Computed values

gaseous BF3(OH2), name: aquatrifluoroboron
functional: ωB97M-V//ωB97X-D3(BJ)
O 2p character of the added electron's orbital in the dissociated anion: 73 %
F 2p character of the added electron's orbital in the dissociated anion: 15 %
H 1s character of the added electron's orbital in the dissociated anion: 10 %
RMS radius of the excess-electron orbital in the fragmented anion: 1.5 Å